First-principles data

cubic CoCr2O4 in F-43m, No. 216, -2.25% equibiaxial strain in (111) by SCAN → magnetization M 0.9 Bohr magnetons per atom [experiment: unstrained CoCr2O4 (spinel, Fd-3m): saturation moment per atom = 0.0257 μB (0 K)]
orthorhombic La4Mn3NiSi4 in Pmm2, No. 25 by MACE-MPA-0 (machine-learned potential) → lowest optical phonon frequency at Γ (imaginary shown as negative) 63.16 cm⁻¹
rhombohedral N3TaW2 in R32, No. 155 by PBEsol → mean atomic volume 10 Å³ per atom
Mo2NbSe8Ta, isolated sheet, +1.5% in-plane uniaxial strain perpendicular to the shortest lattice vector by r2SCAN → density of electronic states g(E) within roughly 0.2 eV on either side of the Fermi level 0.480 states/eV per atom, strain energy 2.220 meV/atom, uniaxial stress (tension positive) 1.441 N/m
CdV2O6 in Fm-3m by PBE (remark: doubtful: the gap is so narrow that the bands may be crossed or inverted) → calculated band gap Eg 0.1 eV
trigonal AlGa2InSe4 in P3m1, No. 156, -1% equibiaxial strain in (0001) by PBE+D3(BJ) → direction-averaged hole mass mh (harmonic mean) 0.329 m0, strain energy 1.777 meV/atom, half-trace of the in-plane stress tensor (compression negative) -1.052 GPa
orthorhombic HfInZr in Ima2, No. 46 by PET-OMAD-S (machine-learned potential) (remark: without LO-TO splitting) → top zone-centre optical mode 246 cm⁻¹
SnSi4Ge5 in Imm2, +2% biaxial strain in the (001) plane by PET-OMAD-S (machine-learned potential) → mean atomic volume 23 Å³ per atom
In2GaAlP4 in Cm by PBEsol → mean atomic volume 23 Å³ per atom
monoclinic CdMg4O5 in Cm, No. 8 by PET-OMat-S (machine-learned potential) → mean atomic volume 13 Å³ per atom
orthorhombic Ge2HfSi2V2Zr in Pmm2, No. 25 by PET-OMAD-S (machine-learned potential) → mean atomic volume 16 Å³ per atom
tetragonal BaCs2I6Sn in P4/m, No. 83, +1% (001) biaxial strain, out-of-plane dimension fixed by HSE06@PBE → calculated direct gap Eg,dir 2.224 eV